Simulation summary

Si(100)-(2×1), with one H on each dimer atom, etch step (*O)(*Si)(*SiH)SiF + HF(g) → (*Si)(*SiH)SiF2···*OH (HF adding across the Si-O back bond; O inserted in one of its back bonds), 1.18 nm² cell | r2SCAN+rVV10 | new Si-F bond length in the product 1.67 angstrom | new O-H bond length in the product 0.98 angstrom
α-cristobalite SiO2(101) with 4.9 single silanols per nm², etch step (*O)3SiH + HF(g) + H2O(g) → (*O)2SiHF + *OH + H2O(g) (HF breaking the Si-O back bond, with H2O as the proton's relay), 1.63 nm² cell | r2SCAN+rVV10 | new Si-F bond length in the product 1.59 angstrom | new O-H bond length in the product 0.96 angstrom